Computed values

formula & space group & system & theory & remark & result \\
\hline
MgO & - & H-vacancy pair (H_{i}–V_{Mg}), charge -1, atom: Mg with 6 O at 1.99 to 2.11 Å, 4.2 Å from the defect & r2SCAN & - & ground-state partial charge on magnesium from Bader analysis 1.66 e; change in Mg Bader charge relative to the perfect crystal -0.01 e \\
Ru & P63/mmc, #194 & Mg substituting for Ru at the (10-11) coherent twin boundary & r2SCAN & - & Bader charge of Mg at the tighter fault-plane site 1.58 e; shortest Mg–neighbor bond length on the tighter site in the fault plane 2.582 Å; Q_Bader(Mg), far from the fault 1.60 e; Mg nearest-neighbour distance far from the fault plane 2.692 Å; V_rel (far from the fault) 2.5 Å^3 \\
single Mg atom on suspended single-layer 1H-TaS2 with one V_S in the top face & - & at its adsorption site for approach from above & rev-vdW-DF2 & - & net atomic charge of Mg from Bader analysis 1.26 e; site-projected moment of Mg (Hirshfeld scheme) 0.00 μ_B; N↑ − N↓ 0 μ_B; distance of closest approach between Mg and S atoms 2.56 Å; distance of closest approach between Mg and Ta atoms 2.92 Å \\
bare Cu(111) & - & Mg atom (bonded to 4 C, and to 4 Cu of the surface) of intact adsorbed MgCp2, coverage 1.14 per nm² & r2SCAN on r2SCAN+rVV10 geometries & partly dissociated, with a bond stretched by over 18%; at best metastable, as a reacted form is lower & initial-state Bader charge of Mg (no core hole) 1.55 e; Bader charge of Mg with the core hole (hole charge included) 1.34 e; extra electrons in the adsorbate's Bader volumes with the core hole relative to the ground state (overestimate of charge transfer) 1.15 \\
wurtzite ZnO & P63mc & Mg on Zn's site next to a vacancy of Zn, charge -2, atom: Mg with 4 O at 1.88 to 2.00 Å, part of the defect & r2SCAN & - & ground-state partial charge on magnesium from Bader analysis 1.66 e \\
amorphous In2O3 with one added Mg atom & - & q = +2 e, averaged over the simulation cells & r2SCAN & a learned potential made the glass & Bader net charge qB of Mg at the initial site of the migration path 1.74 e; net spin moment at the initial site of the migration path 0 μ_B; distance from Mg to its nearest atom at the start of migration 1.96 Å; strain energy of the amorphous host at the initial state of the hop 3.37 eV \\
isolated Mg atom on defective free-standing ML GaS (one V_S, upper face) & - & at its adsorption site for approach from above & r2SCAN+rVV10 & - & net atomic charge of Mg from Bader analysis 1.56 e; site-projected moment of Mg (Hirshfeld scheme) 0.00 μ_B; N↑ − N↓ 0 μ_B; distance of closest approach between Mg and S atoms 2.32 Å; distance of closest approach between Mg and Ga atoms 2.63 Å \\
Mg single atom + 21.8° 5/7 tilt GB (B-B bonds) in free-standing h-BN monolayer & - & adsorbed from below & r2SCAN+rVV10 & - & net atomic charge of Mg from Bader analysis 0.08 e; site-projected moment of Mg (Hirshfeld scheme) 0.00 μ_B; N↑ − N↓ 0 μ_B; distance of closest approach between Mg and B atoms 3.79 Å; distance of closest approach between Mg and N atoms 3.88 Å \\
interstitial Mg in amorphous SiBCN containing 8% H & - & in the +2 charge state, mean over the most stable site of each cell & r2SCAN & the glass is a bond-switching model; the guest binds to a flaw of the glass in some cells & net atomic charge of Mg from Bader analysis 1.73 e; N↑ − N↓ 0 μ_B \\